At the r2SCAN level, ordered In0.75Al0.25Sb0.5As0.5 [C2] (at 1 GPa) shows a calculated energy gap of 0.61 eV.
According to PET-OMat-S (machine-learned potential), MgLaAu2Zn2 [P-3m1] has a formation energy of -0.59 eV per atom.
At the PET-OMat-S+D3(BJ) (machine-learned potential) level, SnZnSe2 [R3m] shows a bulk modulus K of 28 GPa.
At the r2SCAN+rVV10 level, NiCu3 [Pm-3m] (on the lattice of PtCu3) shows an average DOS within approximately ±0.2 eV of the Fermi level of 0.652 states/eV per atom, a Fermi velocity averaged over the Fermi surface of 4.016 10⁵ m/s and a maximum site-projected spin moment of 0.000 μB.
At the DD-PBE0 level, potassium hexafluorotantalate(V) (KTaF6) [R-3] (on the lattice of TlTaF6) shows a calculated smallest valence-to-conduction band gap at the same k-point of 14.04 eV.
At the LDA level, SnGe2O6 [P-31m] shows a VRH shear modulus G of 113.8 GPa, a Young's modulus E in the Hill approximation of 290.2 GPa, a C11 of 390.7 GPa, a C12 of 160.8 GPa and a C13 of 141.6 GPa.
At the r2SCAN level, Y2ScAl6 [P6/mmm] (on the lattice of Y2ScGa6) shows an average distance from each atom to its closest neighbor of 2.634 Å and a mean Al-site bond distance (CN = 3) of 2.395 Å.
According to r2SCAN, Y2MnCo2 [Immm] (remark: doubtful) has a VRH shear modulus G of 24.45 GPa, a Young's modulus E in the Hill approximation of 66.21 GPa, a ν (Hill average) of 0.354, a polycrystalline longitudinal sound velocity of 4.180 km s⁻¹, a transverse elastic wave velocity in the polycrystal of 1.987 km s⁻¹ and an elastic Debye temperature θ_D of 250.3 K.
At the PBEsol level, FrK2I2Br [Cm] (on the lattice of FrRb2I2Br) shows a lowest ω_opt(Γ) (< 0 if imaginary) of 22.01 cm^-1, a relative permittivity ε_r (electronic contribution, averaged over directions) of 2.779 and an orientationally averaged refractive index in the long-wavelength limit of 1.667.
At the PBEsol level, Zr2P2O [C2/m] (-1% biaxial strain in the (100) plane) shows an average DOS within approximately ±0.2 eV of the Fermi level of 0.176 states/eV per atom, an E_strain of 2.698 meV/atom and a half-trace of the in-plane stress tensor (compression negative) of -2.409 GPa.
According to HSE06, FeRhCoSi [F-43m] (-2% uniaxial strain along [001]) has an average DOS within approximately ±0.2 eV of the Fermi level of 0.128 states/eV per atom, a spin polarisation near the Fermi level of 89.02 %, a maximum site-projected spin moment of 3.548 μB, an E_strain of 2.997 meV/atom and a uniaxial stress (+ tensile, − compressive) of -4.197 GPa.
At the SevenNet-l3i5 (machine-learned potential) level, AgZnGe [F-43m] shows a volume of 19.8 Å^3/atom.
According to r2SCAN, La3LuS6 [P3m1] has a volume of 25.7 Å^3/atom.
According to HISS+SOC, ordered K2Te0.5Se0.5 [P4/mmm] has a calculated smallest valence-to-conduction band gap at the same k-point of 2.912 eV, a VRH shear modulus G of 8.13 GPa, a Young's modulus E in the Hill approximation of 20.78 GPa, a C11 of 26.06 GPa, a C12 of 10.76 GPa and a C13 of 9.71 GPa.
According to HSE06, SrPbSe2 [P4/mmm] has a calculated smallest valence-to-conduction band gap at the same k-point of 1.321 eV.
According to HSE06, ordered Sn0.25Si0.25Ge0.5 [Pmm2] (at 1.5 GPa) has a calculated energy gap of 0.22 eV.